* Cl on O's site in amorphous InGaZnO4 (cooled at 270 K/ps), charge +1, as a chloride ion, with Cl bonded to In at 2.52 Å, In at 2.56 Å: r2SCAN (remark: a learned potential made the glass) highest defect-mode frequency in the harmonic, fixed-host approximation 272 1/cm, net charge on that Cl (Bader partitioning) -0.63 e
* a-HfO2 on a-InGaZn4O7, Zn atom (bonded to 1 H at 1.84 Å and 4 O at 2.01 to 2.18 Å; bonded to the added H; 0.2 Å into the amorphous InGaZn4O7 from the interface) at an O vacancy with added 2 H (charge +2; 1.4 Å into the amorphous InGaZn4O7 from the interface) in a stack: r2SCAN ΔSCF on HSE06 geometries (remark: atoms' shifts narrowly missed their lab check; one small model of the interface; includes a wider rearrangement of the stack; atoms move off their sites) Zn 2p binding energy shift with respect to the same atom without the defect 0.16 eV
* alpha-quartz silica, Mg_Si–Li_i, spin state with total moment 2 μB for defect charge +1 and 1 μB for defect charge 0: HISS (remark: the spin is unsure) generalized coordinate change ΔQ, charge states +1/0 2.10 amu^½ Å, max. atomic displacement, +1/0 0.17 Å
* reaction Al(CH3)2Cl* → Al(CH3)Cl* + CH3* on Al-terminated γ-TiAl(110) precovered with 7.3 Br per nm², supercell area of 1.37 nm²: harmonic transition-state theory on RPBE//rev-vdW-DF2 (remark: the surface itself rearranges; the layer has a lower arrangement that the search missed; the barrier may be too high, as the path starts above the reactants' lowest state; may include a further rebuilding of the surface; may be too fast, as any rise to the separated fragments isn't counted) decadic logarithm of the forward rate coefficient in s⁻¹ at 200 °C -3.2, decadic logarithm of the forward rate coefficient in s⁻¹ at 300 °C -0.7, decadic logarithm of the forward rate coefficient in s⁻¹ at 400 °C 1.1